Simulation summary

When TiCu3 (Pmmn) is calculated with DFT-r2SCAN, the Ti rms displacement from equilibrium along a, ⟨u_a²⟩^(1/2), at 298 K is 0.072 Å, the rms vibrational amplitude of Ti in the b direction at 298 K is 0.076 Å, the square root of the c-axis mean-square displacement (MSD) of Ti at 298 K is 0.078 Å, the Cu rms displacement from equilibrium along a, ⟨u_a²⟩^(1/2), at 298 K is 0.076 Å, the rms vibrational amplitude of Cu in the b direction at 298 K is 0.086 Å and the square root of the c-axis mean-square displacement (MSD) of Cu at 298 K is 0.077 Å.
We ran r2SCAN+rVV10 on In2Sr3As4 (No. 15) and found that its As rms displacement from equilibrium along a, ⟨u_a²⟩^(1/2), at 298 K is 0.100 Å, its rms vibrational amplitude of As in the b direction at 298 K is 0.092 Å and its square root of the c-axis mean-square displacement (MSD) of As at 298 K is 0.118 Å.
When Mn3Cs2Te4 (No. 72) is calculated with r2SCAN+rVV10, the Cs rms displacement from equilibrium along a, ⟨u_a²⟩^(1/2), at 298 K is 0.154 Å, the rms vibrational amplitude of Cs in the b direction at 298 K is 0.151 Å, the square root of the c-axis mean-square displacement (MSD) of Cs at 298 K is 0.159 Å, the Mn rms displacement from equilibrium along a, ⟨u_a²⟩^(1/2), at 298 K is 0.126 Å, the rms vibrational amplitude of Mn in the b direction at 298 K is 0.127 Å and the square root of the c-axis mean-square displacement (MSD) of Mn at 298 K is 0.134 Å.
We ran r2SCAN+U on RuNiSbO6 (No. 163) and found that its square root of the c-axis mean-square displacement (MSD) of Ni at 298 K is 0.073 Å, its √⟨u_⊥c²⟩ of Ni at 298 K is 0.070 Å, its square root of the c-axis mean-square displacement (MSD) of Ru at 298 K is 0.064 Å, its √⟨u_⊥c²⟩ of Ru at 298 K is 0.052 Å, its square root of the c-axis mean-square displacement (MSD) of Sb at 298 K is 0.069 Å and its √⟨u_⊥c²⟩ of Sb at 298 K is 0.055 Å.
When C4H10N2O10Zn (No. 15) is calculated with r2SCAN+rVV10, the O rms displacement from equilibrium along a, ⟨u_a²⟩^(1/2), at 298 K is 0.163 Å, the rms vibrational amplitude of O in the b direction at 298 K is 0.191 Å and the square root of the c-axis mean-square displacement (MSD) of O at 298 K is 0.170 Å.
When kyawthuite (BiSbO4) is calculated with DFT-r2SCAN, the O rms displacement from equilibrium along a, ⟨u_a²⟩^(1/2), at 298 K is 0.077 Å, the rms vibrational amplitude of O in the b direction at 298 K is 0.089 Å and the square root of the c-axis mean-square displacement (MSD) of O at 298 K is 0.081 Å.
When orthorhombic CaBr2 is calculated with r2SCAN+rVV10, the Ca rms displacement from equilibrium along a, ⟨u_a²⟩^(1/2), at 298 K is 0.145 Å, the rms vibrational amplitude of Ca in the b direction at 298 K is 0.140 Å, the square root of the c-axis mean-square displacement (MSD) of Ca at 298 K is 0.127 Å, the Br rms displacement from equilibrium along a, ⟨u_a²⟩^(1/2), at 298 K is 0.167 Å, the rms vibrational amplitude of Br in the b direction at 298 K is 0.165 Å and the square root of the c-axis mean-square displacement (MSD) of Br at 298 K is 0.146 Å.
We ran DFT-r2SCAN on BaCa4Co2N4 (P4/ncc) and found that its square root of the c-axis mean-square displacement (MSD) of Ba at 298 K is 0.135 Å, its √⟨u_⊥c²⟩ of Ba at 298 K is 0.091 Å, its square root of the c-axis mean-square displacement (MSD) of Ca at 298 K is 0.083 Å, its √⟨u_⊥c²⟩ of Ca at 298 K is 0.088 Å, its square root of the c-axis mean-square displacement (MSD) of Co at 298 K is 0.075 Å and its √⟨u_⊥c²⟩ of Co at 298 K is 0.085 Å.
When NiTiTeO6 (P-31c) is calculated with r2SCAN+U, the square root of the c-axis mean-square displacement (MSD) of Ni at 298 K is 0.074 Å, the √⟨u_⊥c²⟩ of Ni at 298 K is 0.074 Å, the square root of the c-axis mean-square displacement (MSD) of Ti at 298 K is 0.088 Å, the √⟨u_⊥c²⟩ of Ti at 298 K is 0.062 Å, the square root of the c-axis mean-square displacement (MSD) of Te at 298 K is 0.064 Å and the √⟨u_⊥c²⟩ of Te at 298 K is 0.055 Å.
We ran DFT-r2SCAN on SnPtSr2O6 (No. 14) and found that its Sr rms displacement from equilibrium along a, ⟨u_a²⟩^(1/2), at 298 K is 0.080 Å, its rms vibrational amplitude of Sr in the b direction at 298 K is 0.083 Å, its square root of the c-axis mean-square displacement (MSD) of Sr at 298 K is 0.080 Å, its Pt rms displacement from equilibrium along a, ⟨u_a²⟩^(1/2), at 298 K is 0.050 Å, its rms vibrational amplitude of Pt in the b direction at 298 K is 0.050 Å and its square root of the c-axis mean-square displacement (MSD) of Pt at 298 K is 0.050 Å.
When BaIBr (Pnma) is calculated with r2SCAN+rVV10, the Ba rms displacement from equilibrium along a, ⟨u_a²⟩^(1/2), at 298 K is 0.123 Å, the rms vibrational amplitude of Ba in the b direction at 298 K is 0.120 Å, the square root of the c-axis mean-square displacement (MSD) of Ba at 298 K is 0.125 Å, the I rms displacement from equilibrium along a, ⟨u_a²⟩^(1/2), at 298 K is 0.129 Å, the rms vibrational amplitude of I in the b direction at 298 K is 0.132 Å and the square root of the c-axis mean-square displacement (MSD) of I at 298 K is 0.131 Å.
When Ag3In2(PO4)3 (C2/c) is calculated with DFT-r2SCAN, the Ag rms displacement from equilibrium along a, ⟨u_a²⟩^(1/2), at 298 K is 0.133 Å, the rms vibrational amplitude of Ag in the b direction at 298 K is 0.194 Å, the square root of the c-axis mean-square displacement (MSD) of Ag at 298 K is 0.142 Å, the In rms displacement from equilibrium along a, ⟨u_a²⟩^(1/2), at 298 K is 0.076 Å, the rms vibrational amplitude of In in the b direction at 298 K is 0.079 Å and the square root of the c-axis mean-square displacement (MSD) of In at 298 K is 0.077 Å.